First-principles data

crystal & space group & method & result \\
\hline
Na$_5$LiBi$_2$ & P4/nmm, tetragonal & r2SCAN+rVV10 & magnetic moment per atom 0.00 μB per atom \\
thortveitite-type Mn$_2$P$_2$O$_7$ & - & r2SCAN+U & degree of spin polarisation of a current flowing in the best direction 0.0 %; max. AM spin splitting 0.00 eV; average altermagnetic (AM) splitting of opposite-spin bands 0.000 eV \\